Computed values

Q: What does HSE06 hybrid DFT give for Sr₂Ge₃Al₅ in P4̄m2 (remark: doubtful)?
A: The mean density of states in a window of roughly ±0.2 eV centred on EF is 0.328 states/eV per atom.

Q: What does AM05 give for HP3-silicon disulfide (+2.25% strain along the [110] axis, no transverse cell relaxation)?
A: The energy relative to the unstrained structure is 1.339 meV per atom and the axial stress under uniaxial loading (tensile positive) is 0.838 GPa.

Q: What does DFT (PBEsol) give for Zn₂CdBeS₄ in Amm2?
A: The conduction-band effective mass is 0.20 m_0.

In the lab, VO2 (low-temperature phase, P21/c) shows a highest zone-centre phonon of 710 cm⁻¹ (infrared-active, E perpendicular to a_m, infrared spectroscopy).
Q: What does DFT (PBEsol) give for rutile vanadium dioxide in P4₂/mnm (remark: without LO-TO splitting)?
A: The top zone-centre optical mode is 696 cm^-1.

Task: estimate the HISS result for FeInLa₂O₆ in R3̄ (lattice fixed to that of La₂GaFeO₆).
Answer: calculated bandgap 4.3 eV

Q: What does DFT (PBEsol) give for ordered Mg₀.₂₅Hg₀.₇₅S in P4̄m2 (remark: doubtful)?
A: The c-axis component of the lattice thermal conductivity tensor at room temperature is 0.940 W/m·K.

Task: estimate the r2SCAN meta-GGA result for ordered MgS₀.₅Se₀.₅ in I4̄2d.
Answer: ε∞ (isotropic average) 4.015, n_avg (long-wavelength limit, mean over directions) 2.004 and birefringence Δn (ne − no) 0.001

Task: estimate the vdW-DF2 result for γ′-trinickel aluminide in Pm3̄m (under uniaxial strain of +2% in the [001] direction) (remark: without LO-TO splitting).
Answer: top zone-centre optical mode 285 cm^-1